First-principles data

LDA on PBEsol geometries gives Zr randomly substituted for Ta in Ta [No. 229] (12.0 for every 100 atomic sites of the perfect crystal) an electronic density of states at the Fermi energy, N(E_F) of 1.4 states/(eV atom).
PBE0-D3(BJ) on r2SCAN+rVV10 geometries predicts that one CH4 molecule in non-crystalline GeSe2 (most stable site in a single supercell, center 1.9 Å from the nearest unperturbed host atom, shortest guest–host distance d(H–Se) = 2.99 Å) (remark: not checked against measurements; a learned potential made the glass; counted from a lower form of the glass) has a dissolution energy (referenced to the free gas, negative if favorable) of -0.30 eV.
transition-state theory with Eckart tunneling on ωB97M-V//ωB97X-D3(BJ) predicts that the gas-phase protolysis NbCl5 + PH3 → Nb(PH2)Cl4 + HCl (remark: this method missed its lab check on rates) has a log10(k_∞/k_coll) at 100 °C of -16.3, a log10(k_∞/k_coll) at 200 °C of -13.7, a log10(k_∞/k_coll) at 300 °C of -12.0 and a log10(k_∞/k_coll) at 400 °C of -10.8.
RPBE on r2SCAN geometries gives Li diffusion by exchange with a vacancy in Ni3 Si1 [No. 221] (on the Ni sublattice, in a pair with one Ni vacancy) (remark: not checked against measurements; an upper bound; activation energies built on it missed their lab check) a barrier to long-range 3D migration of 0.85 eV and a highest saddle-point energy for solute jumps, relative to the most stable solute–vacancy pair of 0.41 eV.